Calculations on a shorted capacitor of polar (Pca21) Hf0.5Zr0.5O2 (001) between W(110) electrodes (8 cation planes thick, ordered alloy, bcc W strained to fit the film, abrupt single-domain model, polarization counted from cubic fluorite, with Nb in place of all the outermost cations and 1/2 O added for each outermost cation at its top interface, polarized away from the top interface) with LDA on r2SCAN+rVV10 geometries (remark: not checked against measurements) yield an Ez in the film (+z along the out-of-plane polarization) of 1.3 MV/cm.

With HSE06 on r2SCAN geometries, we obtain for the Hf recoil in hafnium dioxide (HfO₂) (monoclinic baddeleyite, a < b < c, β = 99°, 7-fold coordinated by O, 192-atom cell at 0 K, recoil about 3° off [001] and 31° from the nearest bond direction, path passing 1.1 Å from the O atom 1.8 Å ahead, single trajectory at 39.1 eV recoil energy) (remark: not checked against measurements) an excess potential energy ΔE_pot over the pristine lattice at the trajectory's highest-energy snapshot of 27.92 eV.

Calculations on Ti replacing Zr in m-zirconium oxide (charge -1, spin 1/2, about C1 symmetry, nucleus: O with 1 Ti at 2.03 Å and 2 Zr at 2.04 to 2.11 Å, 2.03 Å from the atom with the most spin) with DD-PBE0 on HSE06 geometries yield an isotropic ¹⁷O hyperfine constant A_iso of 4.35 MHz, an axial component of the ¹⁷O hyperfine tensor, (A∥ − A_iso)/2 of -1.78 MHz, a nuclear quadrupole coupling constant of ¹⁷O of -1.10 MHz and a net spin within the atom's Voronoi cell of 0.013 electrons.

With r²SCAN, we obtain for a Ga atom (bonded to 4 O; to 5 O without the defect; 2.36 Å from the defect) at an O vacancy (charge +2; the missing O was bonded to 3 Ga and 1 Zn; nearest metals Ga at 2.4 Å, Ga at 2.4 Å, Ga at 2.5 Å, Zn at 2.7 Å and Zn at 3.0 Å) in amorphous GaZnO_x (Ga/Zn = 2/1) (remark: such values missed their lab check; a learned potential made the glass; includes a lasting rearrangement of the glass) a C_Q (e²qQ/h) of ⁷¹Ga of -17.2 MHz and a quadrupolar asymmetry parameter ηQ of 0.81.

Calculations on the aqueous cleavage of the Si-N bond of SiF2-NH in the ring SiF2NH(SiH2NH)3 (a cluster model of silicon nitride) by HF with H3O⁺ (3 further explicit waters, etchant at 1 mol/L, its parts already together, an alternative to the lowest path found, associative path) with r2SCAN-D4/SMD//B3LYP-D4 (remark: this method missed its lab check; ωB97M-V's Si-N barriers are far below those from measured etch rates) yield an activation free energy at 25 °C (largest rise from the reactants or any earlier minimum) of 51.0 kJ mol⁻¹.

Calculations on the etch reaction Ni(s) + 2 CH3COOH(g) → Ni(CH3COO)2(g) + H2(g) of bulk nickel [Fm-3m] with RPBE//r2SCAN+rVV10 (remark: only r2SCAN+rVV10 has a lab check's verdict; a structure isn't fully relaxed; another spin state is close in energy) yield an overall reaction energy per atom removed of 1.30 eV.

Calculations on a C atom (in CH3; bonded to 3 H, and to 3 W of the surface) of the adsorbed product of the step NMe2* → NMe* + CH3* (earlier: NMe2 is adsorbed alone) on bare W(110) (coverage 0.88 per nm²) with PBEsol ΔSCF on r2SCAN+rVV10 geometries (remark: not checked against measurements; the product may have lower forms) yield a core-level C 1s binding-energy shift (relative to C bonded to 3 H and N in gaseous HNMe2, after adding the adsorbate-free surface's work function) of -1.92 eV.

With binary-encounter-Bethe (BEB) theory on G0W0 levels//ωB97X-D3(BJ), we obtain for gaseous GaH(AsH3) (name: (arsine)hydridogallium) (remark: not checked against measurements) a total electron-impact ionization cross section at 50 eV of 10.0 Å², a total electron-impact ionization cross section at 70 eV of 9.96 Å², a total electron-impact ionization cross section at 100 eV of 9.22 Å², a total electron-impact ionization cross section at 200 eV of 6.98 Å², a total electron-impact ionization cross section at 500 eV of 4.11 Å² and a total electron-impact ionization cross section at 1000 eV of 2.55 Å².

With r2SCAN on HSE06 geometries, we obtain for Fe replacing Si in zinc blende SiGe [F4̄3m] (an ordered alloy, charge -2, spin 2, about Td symmetry, nucleus: Fe with 4 Ge at 2.43 Å, part of the defect and with the most spin) (remark: transition-metal guests' couplings missed their lab check; the orbital term is left out, and may be large) an A_iso(⁵⁷Fe) of -1.31 MHz and an anisotropic ⁵⁷Fe hyperfine coupling constant b (A∥ = a + 2b) of 0.00 MHz.

With PBEsol at r2SCAN's lattice, we obtain for interstitial H in tetragonal strontium titanium oxide [I4/mcm] (charge +1, C1 but nearly C2v symmetry, local vibrational mode: the highest of 2, mainly a stretch of O-H) (remark: the perfect host has unstable modes in r2SCAN) a harmonic vibrational frequency of 3339 cm^-1.

Calculations on the reaction Si(CF3COO)2* + CF3COOH(g) → Si(CF3COO)3* + H* (on O) at a top Si atom (originally bonded to 4 O) on amorphous SiO2 with 1.4 free OH per nm² (1.45 nm² cell) with ωB97M-V//r2SCAN+rVV10 (remark: not checked against measurements; a state may be metastable; another Si also takes a fifth neighbour, which the equation doesn't show; one patch of a glass that a learned potential made; the site is in a strained three-membered ring; the surface is metastable, as it has a lower form) yield a ΔE_rxn for the ligand-uptake step of -0.36 eV.

With harmonic transition-state theory on r2SCAN+rVV10//rev-vdW-DF2, we obtain for CH₂NH₂(ads) → CH₂(ads) + NH₂(ads) on Pt(111) (remark: the same calculation in rev-vdW-DF2 missed its lab check on barriers) a log10(k1/s⁻¹), forward step, T = 200 °C of -5.3, a log10(k1/s⁻¹), forward step, T = 300 °C of -1.8, a log10(k1/s⁻¹), forward step, T = 400 °C of 0.7 and a log₁₀(k_−1/s⁻¹), reverse step, per site with θ = 1 for each reacting adsorbate, T = 300 °C of 1.6.

Calculations on the band of the bend of CH bonded to two C and Ru (mixed with the C-C stretch of CH bonded to two C and Ru; the highest in wavenumber of 5 such; 2 modes per cell) at the reacting site after the step O-H* + RuCp2 → O-Ru(C5H5)* + CpH on hydroxylated α-Al2O3(0001), with 15.3 bridging OH per nm² (1.4 nm² cell) with r2SCAN+rVV10 (remark: such values missed their lab check in r2SCAN+rVV10; the product may have lower forms) yield an intensity-weighted band center in the harmonic approximation of 1411 cm^-1 and a harmonic frequency with H replaced by D of 1292 cm^-1.

Calculations on a C atom (in C3H7O; bonded to 3 H and C; one of 2 alike) of reacted iPrOH (split into C3H7O (on Zn) and H (on O)) on hydroxylated (0001) surface of wurtzite ZnO with 5.6 bridging OH groups per nm² (adsorbed at a surface density of 0.92 × 10¹⁴ per cm²) with PBEsol ΔSCF on r2SCAN+rVV10 geometries (remark: the slab has an unscreened polarization field; the slab's own field lowers the top's lines by roughly 0.2 eV against the substrate's; other products may be lower) yield a C 1s BE (vs. E_vac of the adsorbate-free surface, one-point calibration to experiment) of 288.15 eV.

With optB88-vdW//rev-vdW-DF2, we obtain for CH₂CHCCH* on Al-terminated NiAl(100) (remark: the same calculation in rev-vdW-DF2 missed its lab check) an adsorption energy (negative values indicate binding) of -3.85 eV and a ΔEf [CH₄(g)/H₂(g) reference] of 2.95 eV.

With rev-vdW-DF2, we obtain for the band of the scissor of GeH2 bonded to two Ge (one mode per cell) at the reacting site after the step Ge2H6(g) → Ge2H5* + H* (at the two atoms of one dimer (bare Si and bare Ge)) on (001) face of silicon (2×1 structure, rest of the surface covered with H) (cell covering 2.4 square nanometres) (remark: the product may have lower forms) a harmonic frequency of 828 cm^-1.